{"compound": "SiCl2* on Mo(111)", "method": "optB88-vdW//rev-vdW-DF2", "remark": "the same calculation in rev-vdW-DF2 missed its lab check on binding energies; some starts fell apart, so it may be short-lived", "harmonic free energy of adsorption at 10 Pa (200 °C) [eV]": -2.11, "harmonic free energy of adsorption at 10 Pa (300 °C) [eV]": -1.86, "harmonic free energy of adsorption at 10 Pa (400 °C) [eV]": -1.60}